Task: estimate the HSE06 hybrid DFT result for As1 Bi2 Hf2 Sb1 (P4mm).
Answer: energy of mixing from HfAsBi and HfSbBi in the P4/nmm structure 33.47 meV/atom